MnFe3PdNi (space group Pm) was studied in DFT (LDA) (remark: doubtful: a reported test of magnetic order or of stability may not show what is said of it), where its largest local magnetic moment (spin contribution) equals 3.009 Bohr magnetons.

the neptunium monoselenide (110) surface (space group #225) (10.1 Å film) was studied in DFT (LDA), where its density of states within about 0.2 eV of the Fermi energy equals 4.323 states/eV per atom, its spin polarization P close to the Fermi level equals 87.26 % and its largest local magnetic moment (spin contribution) equals 3.810 Bohr magnetons.

the Ag4SnSe5 (001) surface (space group #87) (5.5 Å film) was studied in DFT (LDA) (remark: doubtful), where its vacuum work function equals 5.59 eV.

Sc2AsSb (space group #123) was studied in DFT-HSE06, where its volume per atom equals 22.9 Å^3/atom.

Within DD-r2SCANH, iron substituting for platinum in Ba4PtO6 (space group #167) (1 in 4) (remark: doubtful: the run may have ended in a false, metastable or unconverged electronic or spin state) is found to have a computed maximum gap around the Fermi energy of 2.981 eV and a computed electronic gap between occupied and empty levels of 0.000 eV.

Within DD-RSH-CAM, Ta substituting for Ti in β-Al2TiO5 (space group Cmcm) (1 in 6) is found to have a computed maximum gap around the Fermi energy of 4.579 eV, a computed electronic gap between occupied and empty levels of 1.408 eV, a total magnetization of the cell of 1 Bohr magnetons and a largest local magnetic moment (spin contribution) of 0.378 Bohr magnetons.

Within DFT-r2SCAN, the Cr3Ru (110) surface (space group #123) (8.0 Å film) (remark: doubtful) is found to have a nearest-neighbor distance averaged over all atoms of 2.543 Å, a film thickness t from the outermost nuclear positions of 6.412 Å and a shortest nearest-neighbor distance of 2.517 Å.

Within DFT-PBEsol, the CaPt3P (100) surface (space group #107) (6.0 Å film) (remark: doubtful) is found to have a density of states within about 0.2 eV of the Fermi energy of 0.440 states/eV per atom.

the Sc6ZnTe2 (10-10) surface (space group #189) (20.0 Å film) was studied in DFT (LDA), where its density of states within about 0.2 eV of the Fermi energy equals 1.357 states/eV per atom.

Within PBEsol+SOC, the UMn4P2 (001) surface (space group #136) (7.1 Å film) (remark: doubtful) is found to have a vacuum work function of 3.95 eV.

Within DFT-PBEsol, the Cu8P (100) surface (space group #139) (7.6 Å film) is found to have a vacuum work function of 4.50 eV.

Sodium substituting for nickel in dinickel boride (space group #140) (1 in 16) was studied in DFT-r2SCAN, where its substitution energy equals 2.85 eV.